When a Cl atom (bonded to Mo; one of 4 alike) of intact adsorbed MoOCl4 on fluorinated monoclinic HfO2(-111), with 18.3 F per nm² (coverage 0.76 per nm²) is calculated with r2SCAN on r2SCAN+rVV10 geometries (remark: the surface is metastable, as it has a lower form), the atoms-in-molecules (AIM) charge on Cl in the ground state is -0.42 e, the Bader charge of Cl with the core hole (hole charge included) is 0.12 e, the screening electrons gained by the adsorbate with the core hole (Bader count, which overstates charge transfer) is 0.05 and the highest minus lowest initial-state Cl 2p3/2 core-level shift (CLS) among like atoms is 0.15 eV.